## rhombohedral lanthanum aluminate (R-3c, rhombohedral), Si hopping between interstitial positions, path: the lowest for long-range travel, charge 0
r²SCAN results
remark: rough, as the host's stress is far from linear; depends on the cell's size; a rival form or path lies close; not checked against measurements
lowest principal value of the elastic dipole difference, saddle point minus orientation-averaged ground state (positive = expansive): 0.5 eV
second-largest eigenvalue of the migration dipole tensor P_sad − ⟨P_gs⟩, ground state averaged over its orientations, positive sign for dilation: 11.4 eV
largest principal value of the saddle-point elastic dipole tensor relative to the orientationally averaged ground-state dipole tensor (positive for lattice expansion): 39.8 eV

## zincblende zinc sulfide (F-43m, cubic), Ga hopping between interstitial positions, path: the lowest for long-range travel, charge +3
HSE results
remark: a rival form or path lies close; not checked against measurements
lowest principal value of the elastic dipole difference, saddle point minus orientation-averaged ground state (positive = expansive): -2.8 eV
second-largest eigenvalue of the migration dipole tensor P_sad − ⟨P_gs⟩, ground state averaged over its orientations, positive sign for dilation: 3.4 eV
largest principal value of the saddle-point elastic dipole tensor relative to the orientationally averaged ground-state dipole tensor (positive for lattice expansion): 5.3 eV

## zincblende gallium antimonide, F hopping between interstitial positions, path: the lowest for long-range travel, charge -1
r²SCAN results
remark: not checked against measurements
lowest principal value of the elastic dipole difference, saddle point minus orientation-averaged ground state (positive = expansive): -3.9 eV
second-largest eigenvalue of the migration dipole tensor P_sad − ⟨P_gs⟩, ground state averaged over its orientations, positive sign for dilation: 2.4 eV
largest principal value of the saddle-point elastic dipole tensor relative to the orientationally averaged ground-state dipole tensor (positive for lattice expansion): 2.4 eV

## anatase TiO2 (I41/amd), La migration by the interstitial mechanism, path: the lowest for long-range travel within one plane, charge +3
HSE results
remark: a rival form or path lies close; not checked against measurements
lowest principal value of the elastic dipole difference, saddle point minus orientation-averaged ground state (positive = expansive): -16.0 eV
second-largest eigenvalue of the migration dipole tensor P_sad − ⟨P_gs⟩, ground state averaged over its orientations, positive sign for dilation: -9.9 eV
largest principal value of the saddle-point elastic dipole tensor relative to the orientationally averaged ground-state dipole tensor (positive for lattice expansion): 0.2 eV

## alpha-quartz germanium dioxide, Ar hopping between interstitial positions, path: the lowest for long-range travel along one line, charge 0
r²SCAN results
remark: not checked against measurements
lowest principal value of the elastic dipole difference, saddle point minus orientation-averaged ground state (positive = expansive): -6.7 eV
second-largest eigenvalue of the migration dipole tensor P_sad − ⟨P_gs⟩, ground state averaged over its orientations, positive sign for dilation: 1.7 eV
largest principal value of the saddle-point elastic dipole tensor relative to the orientationally averaged ground-state dipole tensor (positive for lattice expansion): 6.3 eV

## zincblende zinc telluride, F hopping between interstitial positions, path: the lowest for long-range travel, charge -1
HSE results
remark: not checked against measurements
lowest principal value of the elastic dipole difference, saddle point minus orientation-averaged ground state (positive = expansive): -3.4 eV
second-largest eigenvalue of the migration dipole tensor P_sad − ⟨P_gs⟩, ground state averaged over its orientations, positive sign for dilation: -3.1 eV
largest principal value of the saddle-point elastic dipole tensor relative to the orientationally averaged ground-state dipole tensor (positive for lattice expansion): 5.4 eV

## zircon-type hafnium silicate, Pt hopping between interstitial positions, path: the lowest for long-range travel along one line, charge 0
HSE results
remark: not checked against measurements
lowest principal value of the elastic dipole difference, saddle point minus orientation-averaged ground state (positive = expansive): -0.4 eV
second-largest eigenvalue of the migration dipole tensor P_sad − ⟨P_gs⟩, ground state averaged over its orientations, positive sign for dilation: 0.8 eV
largest principal value of the saddle-point elastic dipole tensor relative to the orientationally averaged ground-state dipole tensor (positive for lattice expansion): 6.3 eV

## ZB gallium arsenide, Ge hopping between interstitial positions, path: the lowest for long-range travel, charge 0
r²SCAN results
remark: this method missed its lab check
lowest principal value of the elastic dipole difference, saddle point minus orientation-averaged ground state (positive = expansive): -3.7 eV
second-largest eigenvalue of the migration dipole tensor P_sad − ⟨P_gs⟩, ground state averaged over its orientations, positive sign for dilation: -0.7 eV
largest principal value of the saddle-point elastic dipole tensor relative to the orientationally averaged ground-state dipole tensor (positive for lattice expansion): -0.6 eV

## c-boron nitride, Sb hopping between interstitial positions, path: the lowest for long-range travel, charge +3
HSE results
remark: depends on the cell's size; a rival form or path lies close; not checked against measurements
lowest principal value of the elastic dipole difference, saddle point minus orientation-averaged ground state (positive = expansive): -10.6 eV
second-largest eigenvalue of the migration dipole tensor P_sad − ⟨P_gs⟩, ground state averaged over its orientations, positive sign for dilation: 8.8 eV
largest principal value of the saddle-point elastic dipole tensor relative to the orientationally averaged ground-state dipole tensor (positive for lattice expansion): 48.5 eV